Computed values

[HSE06-D3(BJ)//r²SCAN+rVV10] a-SiO₂ (4.1 OH/nm²), reaction O-H* + AlEt3 → O-AlEt2* + C2H6 (AlEt3 = triethylaluminium), cell footprint 1.45 nm² (remark: r2SCAN+rVV10 missed its lab check on barriers; one patch of a glass that a learned potential made; the slab has a lower form): activation barrier relative to the adsorbed state = 0.23 eV, apparent barrier (transition state vs. separated reactants) = -1.01 eV
[HSE06-D3(BJ)//r²SCAN+rVV10] clean Si(001)-2×1, calculated in a cell of four dimers, reaction SiH4(g) → SiH3* + H* (dissociative adsorption) at the two atoms of one dimer (bare Si and bare Si), 1.18 nm² cell (remark: r2SCAN+rVV10 missed its lab check on barriers): Ea from the adsorbed state = 0.25 eV, apparent activation energy (TS relative to the separated reactants) = -0.25 eV, ΔE‡_rev = 2.03 eV